r²SCAN+rVV10 gives Ca3Pr4C2Br10 [P-1] a formation energy of -1.8 eV atom⁻¹. DFT (r2SCAN) gives ZnGeAs2 [Pmc21] a net magnetization of 0.0 Bohr magnetons per atom.